Simulation summary

Q: What does r2SCAN+rVV10 give for P-3m1 Sb2Te(0001) on a Fm-3m CeO2(111) substrate (remark: this method failed a lab check: work of separation)?
A: The interfacial work of separation is 0.326 J/m².

Q: What does r2SCAN+rVV10 give for I4/mcm Mo2B(101) on a Fm-3m MgSe(100) substrate, fit 2 (remark: this method failed a lab check: work of separation)?
A: The interfacial work of separation is 1.59 J/m².